Within r2SCAN, monoclinic aluminum rhenium oxide AlReO₄ (space group P2₁/c, monoclinic) is found to have a shear modulus of 151 GPa and a Young's modulus of 382 GPa.
cubic zirconium tantalum nitride Zr₃TaN₄ (space group Pm3̄m, cubic) was studied in r2SCAN, where its shear modulus equals 157 GPa and its Young's modulus equals 397 GPa.
Within r2SCAN, cubic intermetallic Zr₃Co₄Al₈ (space group Fm3̄m, cubic) is found to have a shear modulus of 104 GPa and a Young's modulus of 252 GPa.
monoclinic BeCs₂SiTe₄ (space group C2, monoclinic) was studied in r2SCAN, where its shear modulus equals 6 GPa and its Young's modulus equals 16 GPa.
Within r2SCAN+rVV10, orthorhombic intermetallic Cs₂HgInBi₂ (space group Ibam, orthorhombic) is found to have a shear modulus of 7 GPa and a Young's modulus of 18 GPa.
hexagonal intermetallic Sm₆Os₅Be₇ (space group P6₃/mcm, hexagonal) was studied in r2SCAN, where its shear modulus equals 35 GPa and its Young's modulus equals 94 GPa.
Within r2SCAN, monoclinic tantalum molybdenum carbide TaMoC (space group C2/m, monoclinic) is found to have a shear modulus of 151 GPa and a Young's modulus of 383 GPa.
Within r2SCAN+rVV10, rhombohedral Sr₃Te₂Br₂ (space group R3̄m, rhombohedral) is found to have a shear modulus of 13 GPa and a Young's modulus of 33 GPa.
Within r2SCAN, orthorhombic silver titanium oxide AgTi₂O₅ (space group Cmcm, orthorhombic) is found to have a shear modulus of 25 GPa and a Young's modulus of 72 GPa.
Within r2SCAN+rVV10, monoclinic K₂NH₂ (space group C2, monoclinic) is found to have a shear modulus of 2 GPa and a Young's modulus of 5 GPa.
NiTc2O8 (space group C2/m) was studied in r2SCAN+U+rVV10, where its shear modulus equals 14 GPa and its Young's modulus equals 36 GPa.
Within r2SCAN+rVV10, tetragonal calcium lead telluride CaPbTe₂ (space group I4₁/amd, tetragonal) is found to have a shear modulus of 25 GPa and a Young's modulus of 64 GPa.
Within r2SCAN, rhombohedral magnesium chromium oxide MgCrO₄ (space group R3̄c, rhombohedral) is found to have a shear modulus of 35 GPa and a Young's modulus of 93 GPa.
Hf2ZrN4 (space group I-42d) was studied in r2SCAN, where its shear modulus equals 115 GPa and its Young's modulus equals 290 GPa.
Within r2SCAN, cubic intermetallic Ir₁₅Ga₁₆ (space group Fm3̄m, cubic) is found to have a shear modulus of 80 GPa and a Young's modulus of 215 GPa.
Within r2SCAN+D4, orthorhombic GeS (space group Pnma, orthorhombic) is found to have a shear modulus of 23 GPa and a Young's modulus of 54 GPa.
tetragonal In₄CdAs₄Te (space group I4̄, tetragonal) was studied in r2SCAN+rVV10, where its shear modulus equals 24 GPa and its Young's modulus equals 62 GPa.
tetragonal intermetallic La₂Sc₃RuSn₂ (space group P4/mmm, tetragonal) was studied in r2SCAN, where its shear modulus equals 39 GPa and its Young's modulus equals 100 GPa.
Within r2SCAN, cubic intermetallic CoNi₃Ga₄ (space group Im3̄m, cubic) is found to have a shear modulus of 60 GPa and a Young's modulus of 162 GPa.
Within r2SCAN+rVV10, rhombohedral magnesium telluride MgTe (space group R3̄, rhombohedral) is found to have a shear modulus of 8 GPa and a Young's modulus of 22 GPa.
Within r2SCAN, tetragonal bismuth zinc tantalum oxide BiZn₂Ta₃O₁₂ (space group P4̄2₁m, tetragonal) is found to have a shear modulus of 81 GPa and a Young's modulus of 212 GPa.
orthorhombic zinc thorium selenide ZnThSe₃ (space group Cmcm, orthorhombic) was studied in r2SCAN, where its shear modulus equals 31 GPa and its Young's modulus equals 83 GPa.
Within r2SCAN, orthorhombic intermetallic Mn₂Ni₂Sn₃ (space group Pnma, orthorhombic) is found to have a shear modulus of 45 GPa and a Young's modulus of 116 GPa.
LuIn3O6 (space group R32) was studied in r2SCAN, where its shear modulus equals 69 GPa and its Young's modulus equals 182 GPa.